Fe5Ni7 (Cmmm)
functional: HSE
calculated Eg: 0.00 eV

K₂SeF₂Cl₄ (I4/mmm)
functional: r²SCAN
average volume per atom: 23.8 Å³/atom

SrZn₅ (F4̄3m), same cell size and shape as SrAg₅
functional: GGA-PBEsol
average distance from each atom to its closest neighbor: 2.918 Å
mean first-shell distance at the Zn site: 2.976 Å

boron monosulfide (P3̄m1)
functional: rev-vdW-DF2
average volume per atom: 13.8 Å³/atom

NiCoGe (I4mm)
functional: HSE
remark: doubtful: it relaxed to a cell whose proportions differ from the given one's by over 8%
average volume per atom: 12.4 Å³/atom

Ga3AsBi2 (P4/mmm)
functional: HSE
density of states within about 0.2 eV of the Fermi energy: 0.421 states/eV per atom

NbRu₅CoAl₅ (I4̄m2)
functional: HSE12s
average volume per atom: 13.2 Å³/atom

AlB₄NP₄ (R3m)
functional: MACE-MPA-0 (machine-learned potential)
lowest q = 0 optical phonon frequency ν_opt (minus sign if imaginary): 75.75 cm^-1

Ba3Fe2GeO9 (P-3m1)
functional: GGA-PBEsol
elastic stiffness coefficient c33: 332.6 GPa
elastic stiffness coefficient c44: 85.14 GPa
highest spin moment of any atom: 3.064 μB
ν_VRH: 0.250
longitudinal wave velocity of the polycrystalline aggregate: 6.539 km/s
polycrystalline shear wave velocity: 3.773 km/s

Li2InAsI6 (R-3)
functional: GGA-PBEsol
crystallographic density Dx: 4.563 g/cm^3
average distance from each atom to its closest neighbor: 2.922 Å
a-axis lattice constant: 7.225 Å
cell length c: 23.31 Å
average In-site bond length (6 nearest neighbors): 3.329 Å

C₆H₁₀N₂₂O₄ (P1̄), under 1.5 GPa
functional: r2SCAN+D3(BJ)
lowest q = 0 optical phonon frequency ν_opt (minus sign if imaginary): 59.13 cm^-1

BiFeO3 (P4mm)
functional: PBEsol+DMFT
largest long-lived d-shell local moment in the paramagnetic state: 4.663 μB
instantaneous d-shell moment (maximum over sites): 4.694 μB

Mn₂W₅ (C2/m)
functional: GGA-PBEsol
net spin moment: 0.26 Bohr magnetons per atom

Nb₅Mn (P4/mmm), -1% uniaxial strain parallel to [100]
functional: GGA-PBEsol
average volume per atom: 16.2 Å³/atom

Si₂S₃ (P3̄1m)
functional: LAK
density of states within about 0.2 eV of the Fermi energy: 0.306 states/eV per atom

CoRuAgCu (Pmm2)
functional: rMS-RPBEl
density of states within about 0.2 eV of the Fermi energy: 0.733 states/eV per atom
average electron speed at the Fermi level: 3.823 10⁵ m/s
spin polarization around the Fermi energy: -6.09 %
highest spin moment of any atom: 1.887 μB

Ta2N (P-31m), -2.4% uniaxial strain along [1-100]
functional: GGA-PBEsol
average volume per atom: 13.0 Å³/atom

Mn₆BGe₂ (P6̄2m), +1% uniaxial strain parallel to [112̄0]
functional: PBEsol+DMFT
largest long-lived d-shell local moment in the paramagnetic state: 2.914 μB
instantaneous d-shell moment (maximum over sites): 3.224 μB

Ti₄Co₂AgIn₄ (P2/m)
functional: r²SCAN
a-axis lattice constant: 7.237 Å
lattice parameter b: 3.081 Å
cell length c: 8.683 Å
crystallographic density Dx: 7.533 g/cm^3
average distance from each atom to its closest neighbor: 2.580 Å
∠(a, c) of the conventional cell: 93.86 °

Ga₃Al₂As₅ (I4̄m2), +2% (001) biaxial strain, out-of-plane dimension fixed
functional: r²SCAN
strain energy: 8.996 meV atom⁻¹
average in-plane normal stress (+ tensile, − compressive): 3.111 GPa

La₄SiSbS₂ (Imma)
functional: SevenNet-0 (machine-learned potential)
remark: without LO-TO splitting
ω_max(Γ): 242 cm^-1

TiWNiAl₅ (P2), +1.5% uniaxial strain parallel to [010]
functional: PET-OMat-S (machine-learned potential)
average volume per atom: 14.9 Å³/atom

VSn (P2₁3), same cell size and shape as VGe
functional: HSE
ν_VRH: 0.444
longitudinal wave velocity of the polycrystalline aggregate: 6.229 km/s
polycrystalline shear wave velocity: 1.974 km/s
elastic Debye temperature θD: 277.8 K

Cd₃SbBr₃ (Pm3̄m)
functional: N12
density of states within about 0.2 eV of the Fermi energy: 0.167 states/eV per atom

MgCdZn₄S₆ (P3m1)
functional: GGA-PBEsol
elastic stiffness coefficient c13: 46.13 GPa
elastic stiffness coefficient c33: 131.3 GPa
elastic stiffness coefficient c44: 21.02 GPa
ν_VRH: 0.335
longitudinal wave velocity of the polycrystalline aggregate: 5.152 km/s
polycrystalline shear wave velocity: 2.564 km/s

CoPt₂Pd₂ (I4/mmm)
functional: r²SCAN
calculated Eg: 0.00 eV

GeClBr (C2/m)
functional: LDA
electron effective mass: 0.44 m0

Ta₂W₆NbMo (Amm2)
functional: HSEsol
calculated Eg: 0.00 eV

Mn₂CoS₂O₄ (Cm), +0.8% uniaxial strain parallel to [010]
functional: rev-vdW-DF2
net spin moment: 0.57 Bohr magnetons per atom

Pt3Ag5 (R-3m)
functional: r²SCAN
remark: doubtful
density of states within about 0.2 eV of the Fermi energy: 0.342 states/eV per atom

Ca₃SrNb₂O₉ (P3̄m1)
functional: HSE06+BSE
lowest direct exciton binding energy: 0.877 eV
refractive index at 589 nm including excitonic effects: 2.031

As3Al2N3P2 (Cm)
functional: PET-OMat-S (machine-learned potential)
average volume per atom: 17.4 Å³/atom